* Ba3RuTi2O9 (P4/mmm): SevenNet-0 (machine-learned potential) (remark: without LO-TO splitting) top zone-centre optical mode 585 cm^-1
* CaFeCoBi2 (I-4m2, No. 119): PET-OMat-S (machine-learned potential) (remark: without LO-TO splitting) top zone-centre optical mode 205 cm^-1
* Zn2SSe (R3m, No. 160): PET-OMat-S (machine-learned potential) (remark: without LO-TO splitting) top zone-centre optical mode 285 cm^-1
* ZrGe2O6 (C222, No. 21): MACE-MPA-0 (machine-learned potential) (remark: without LO-TO splitting) top zone-centre optical mode 871 cm^-1
* Al5P4As (Imm2, No. 44): DFT-PBEsol (remark: without LO-TO splitting) top zone-centre optical mode 442 cm^-1
* Pb2SbI (P3m1, No. 156): DFT-PBEsol (remark: without LO-TO splitting) top zone-centre optical mode 116 cm^-1
* GeSiO4 (Cmmm), +1.5% shear strain between [010] and [100]: DFT-PBE (remark: without LO-TO splitting) top zone-centre optical mode 845 cm^-1
* Al3PAs2 (I-4m2), -0.75% uniaxial strain along [100]: DFT-PBE (remark: without LO-TO splitting) top zone-centre optical mode 419 cm^-1
* ScGa2AlO6 (R3, No. 146): MACE-MPA-0+D3(BJ) (machine-learned potential) (remark: without LO-TO splitting) top zone-centre optical mode 676 cm^-1
* Mg3Hf2O7 (Cmc21, No. 36): MACE-MPA-0 (machine-learned potential) (remark: without LO-TO splitting) top zone-centre optical mode 724 cm^-1
* germanium carbide (GeC) (P63/mmc, No. 194), P = 1.5 GPa: GFN1-xTB (tight binding) (remark: without LO-TO splitting) top zone-centre optical mode 823 cm^-1
* Pd3Au3Sn2 (Pmm2, No. 25): SevenNet-l3i5 (machine-learned potential) (remark: without LO-TO splitting) top zone-centre optical mode 152 cm^-1